{"formula": "monoclinic La₂AgP₂O", "sg": "C2/m", "case": "(403̄)-oriented surface, P-terminated, with O beneath, from the bulk band edges", "xc": "r²SCAN", "ionisation energy [eV]": 3.73}
{"formula": "rhombohedral MgZnO₂", "sg": "R3̄m", "case": "neutral Zn monovacancy, Zn-rich conditions", "xc": "r²SCAN", "energy of formation with atoms fixed at their unrelaxed positions [eV]": 6.85, "change in total magnetic moment [Bohr magnetons]": 0.0}
{"formula": "1:2 ordered perovskite Ba₃MgNb₂O₉", "case": "(011̄2)-oriented surface, terminated by a half-occupied layer of O, with BaNbO beneath, from the bulk band edges", "xc": "r²SCAN", "electron affinity [eV]": 2.40}
{"formula": "rhombohedral La₃YO₆", "sg": "R3̄", "case": "Mg dopant on an Y site, Wyckoff 3a (0, 0, 0), at the chemical potential limit that most favors the defect", "xc": "r²SCAN with HSE06 band edges", "defect formation enthalpy with the Fermi energy at midgap [eV]": 0.34}
{"formula": "Hf3ZrO8", "sg": "I-42m", "case": "(112) surface, ending in 2 O over 2 O and Hf3Zr", "xc": "r²SCAN", "mean surface energy γ [J m⁻²]": 1.33, "ESS − EV (filled surface states) [eV]": 0.53, "mean surface stress (fxx + fyy)/2 (tension positive) [N/m]": 5.1}
{"formula": "rhombohedral SmAu₃Al₇", "sg": "R3̄c", "case": "(0001)-oriented surface, Sm-terminated, with 3 Al beneath", "xc": "r²SCAN", "electron work function [eV]": 3.45}
{"formula": "tetragonal NbRh₂Cu", "sg": "P4/mmm", "case": "(001)-oriented surface, terminated by a half-occupied layer of Rh, with NbCu beneath", "xc": "r²SCAN", "mean tensile surface stress (τ11 + τ22)/2 [N/m]": 2.5}
{"formula": "monoclinic BiIn₃S₄", "sg": "Cc", "case": "small hole polaron", "xc": "r²SCAN+rVV10", "self-trapping energy [eV]": 0.17, "level position above the VBM [eV]": 0.77, "structural distortion energy ΔE_dist [eV]": 0.60}
{"formula": "tetragonal La₂Cu₂O₂TeS", "sg": "P4mm", "case": "H interstitial, in the growth limit that most favours this defect", "xc": "r²SCAN with HSE06 band edges", "defect formation energy at the valence band maximum (q = +1) [eV]": 1.13, "defect formation energy at the valence band maximum (q = -1) [eV]": 2.58}
{"formula": "MgIn", "sg": "P4/mmm", "case": "(001) surface, ending in half a plane of In over Mg", "xc": "r²SCAN", "surface energy [J m⁻²]": 0.92}
{"formula": "tetragonal HgCdTe₂", "sg": "P4̄m2", "case": "interstitial Cd", "xc": "HSE", "remark": "further charges may be stable", "double donor level (+2/+1) above Ev [eV]": 0.71, "double donor level (+2/+1) below Ec [eV]": 0.01, "donor level (+1/0) above Ev [eV]": 0.72, "donor level (+1/0) below Ec [eV]": 0.00}
{"formula": "monoclinic AlVO₄", "sg": "C2/m", "case": "H interstitial", "xc": "r²SCAN with HSE06 band edges", "E_ZPL (hole capture, initial charge 0) [eV]": 2.62, "reorganization energy for hole capture by the q = 0 defect [eV]": 0.76, "emission peak energy for radiative hole capture in charge state 0 [eV]": 1.86, "photoluminescence linewidth at 300 K for recombination of a valence-band hole with the defect in charge state 0 [eV]": 0.61}
{"formula": "Ca4As3", "sg": "Pbam", "case": "Ge on As's site, site 4f at 0 0.5 0.12", "xc": "HSE", "remark": "further charges may be stable", "acceptor level (0/-1) above Ev [eV]": 0.07, "acceptor level (0/-1) below Ec [eV]": 1.05}
{"formula": "rhombohedral CeMg₂Ni₉", "sg": "R3̄m", "case": "(101̄1)-oriented surface, Ce-terminated, with Ni beneath", "xc": "r²SCAN", "electron work function [eV]": 2.86}
{"formula": "orthorhombic Ga₃Al₂P₃S₃", "sg": "Pmm2", "case": "Cr dopant on a Ga site, Wyckoff site 2h, x = 0.5, y = 0.17, z = 0.49", "xc": "r²SCAN with HSE06 band edges", "donor level (+1/0) above Ev [eV]": 0.42, "donor level (+1/0) below Ec [eV]": 2.25, "acceptor level (0/-1) above Ev [eV]": 1.48, "acceptor level (0/-1) below Ec [eV]": 1.19, "double acceptor level (-1/-2) above Ev [eV]": 2.30, "double acceptor level (-1/-2) below Ec [eV]": 0.37}
{"formula": "triclinic CoMnV₄O₁₂", "sg": "P1", "case": "(011̄)-oriented surface, terminated by 2 O, with CoV₂ beneath, from the bulk band edges", "xc": "r²SCAN+U", "electron affinity [eV]": 5.80}
{"formula": "double perovskite Ca₂FeReO₆", "case": "(010)-oriented surface, terminated by a half-occupied layer of O, with a half-occupied layer of O, Ca, O, FeRe, O, Ca, 2 O, 2 O and Ca beneath", "xc": "r²SCAN", "O surface-atom displacement along the outward normal, referenced to the slab center [Å]": -0.17}
{"formula": "Sr4Se3S", "sg": "P4/mmm", "case": "Sr vacancy, site 1b at 0 0 0.5", "xc": "r²SCAN+rVV10 with HSE06 band edges", "number of unpaired electrons in the -1 charge state": 1, "number of unpaired electrons in the -2 charge state": 0.00}
{"formula": "ferroelectric orthorhombic ZrO₂", "case": "Ta dopant on a Zr site", "xc": "r²SCAN with HSE06 band edges", "E_ZPL (hole capture, initial charge 0) [eV]": 4.64, "reorganization energy for hole capture by the q = 0 defect [eV]": 0.75, "average phonon energy ⟨ħω⟩ for hole trapping at a defect of charge 0 [meV]": 77, "lower-bound estimate of the Huang–Rhys parameter S for hole trapping in charge state 0": 9.8, "classical hole capture barrier from the configuration coordinate diagram (initial charge 0) [eV]": 5.03, "emission peak energy for radiative hole capture in charge state 0 [eV]": 3.89}
{"formula": "hexagonal SrCuSb", "sg": "P6₃/mmc", "case": "Sr on the Cu site, in the growth limit that most favours this defect", "xc": "r²SCAN+rVV10 with HSE06 band edges", "defect formation enthalpy with the Fermi energy at midgap [eV]": 3.11}
{"formula": "monoclinic GeSiS₃", "sg": "P2₁/c", "case": "S on the Ge site, in the growth limit that most favours this defect", "xc": "r²SCAN+rVV10 with HSE06 band edges", "remark": "further charges may be stable", "defect formation energy at the valence band maximum (q = -4) [eV]": 8.40}
{"formula": "monoclinic SrCa₃Cu", "sg": "P2₁/m", "case": "(100)-oriented surface, Sr-terminated, with Ca beneath", "xc": "r²SCAN", "Sr surface-atom displacement along the outward normal, referenced to the slab center [Å]": -0.35}
{"formula": "orthorhombic CuPtPSe₂", "sg": "Cmc2₁", "case": "(010)-oriented surface, Cu-terminated, with Se beneath", "xc": "r²SCAN", "electron work function [eV]": 4.30}
{"formula": "BaSrO2", "sg": "R-3m", "case": "N on O's site", "xc": "r²SCAN with HSE06 band edges", "E_ZPL (hole capture, initial charge -1) [eV]": 2.46, "reorganization energy for hole capture by the q = -1 defect [eV]": 0.80, "average phonon energy ⟨ħω⟩ for hole trapping at a defect of charge -1 [meV]": 36, "lower-bound estimate of the Huang–Rhys parameter S for hole trapping in charge state -1": 22.4, "classical hole capture barrier from the configuration coordinate diagram (initial charge -1) [eV]": 0.86, "emission peak energy for radiative hole capture in charge state -1 [eV]": 1.66}
{"formula": "hexagonal Ca₆GaN₅", "sg": "P6₃/mcm", "case": "(101̄2)-oriented surface, Ca-terminated, with N, Ca and CaN beneath", "xc": "r²SCAN", "surface energy [J m⁻²]": 0.83}
{"formula": "RbNa2TmF6", "sg": "R3", "case": "Ba on Rb's site", "xc": "r²SCAN with HSE06 band edges", "remark": "further charges may be stable", "E_ZPL (hole capture, initial charge 0) [eV]": 7.29, "reorganization energy for hole capture by the q = 0 defect [eV]": 2.00, "average phonon energy ⟨ħω⟩ for hole trapping at a defect of charge 0 [meV]": 31, "lower-bound estimate of the Huang–Rhys parameter S for hole trapping in charge state 0": 64.9, "classical hole capture barrier from the configuration coordinate diagram (initial charge 0) [eV]": 3.49, "emission peak energy for radiative hole capture in charge state 0 [eV]": 5.29}
{"formula": "trigonal WMoSe₄", "sg": "P3̄m1", "case": "Mo monovacancy", "xc": "r²SCAN+rVV10 with HSE06 band edges", "remark": "further charges may be stable", "zero-phonon line (ZPL) for electron capture at q = 0 [eV]": 1.05, "relaxation energy for electron capture in charge state 0 [eV]": 0.14, "mean phonon energy of the q → q − 1 electron-capture transition with q = 0 [meV]": 18, "lower bound on the electron–phonon coupling strength (Huang–Rhys S) for electron capture at defect charge 0": 7.6, "classical barrier for nonradiative electron capture in the 0 charge state [eV]": 1.52, "emission peak energy for radiative electron capture in charge state 0 [eV]": 0.91}
{"formula": "triclinic Ca₂(Se₂O₅)(SeO₃)", "sg": "P1̄", "case": "F dopant on an O site, 2i Wyckoff site with reduced coordinates (0.25, 0.07, 0.96)", "xc": "r²SCAN with HSE06 band edges", "donor level (+1/0) above Ev [eV]": 2.57, "donor level (+1/0) below Ec [eV]": 2.35, "acceptor level (0/-1) above Ev [eV]": 2.83, "acceptor level (0/-1) below Ec [eV]": 2.09}
{"formula": "orthorhombic La₅AuSe₄", "sg": "Immm", "case": "(001)-oriented surface, terminated by a half-occupied layer of LaAu, with LaSe beneath", "xc": "r²SCAN+rVV10", "surface energy [J m⁻²]": 1.20}
{"formula": "NaFe(SO4)F·2H2O", "sg": "P21/m", "case": "(001) surface, ending in O over O and 2 H", "xc": "r²SCAN+U", "O surface-atom displacement along the outward normal, referenced to the slab center [Å]": -0.16}
{"formula": "MgGa2Se2S2", "sg": "R-3m", "case": "Se on S's site", "xc": "r²SCAN+rVV10 with HSE06 band edges", "number of unpaired electrons in the +1 charge state": 1, "number of unpaired electrons in the 0 charge state": 0.00}
{"formula": "CaMg3SiN4", "sg": "I41/a", "case": "O on N's site, site 16f at 0.09 0.42 0.18", "xc": "r²SCAN with HSE06 band edges", "number of unpaired electrons in the +1 charge state": 0.00, "number of unpaired electrons in the 0 charge state": 1, "number of unpaired electrons in the -1 charge state": 0.00}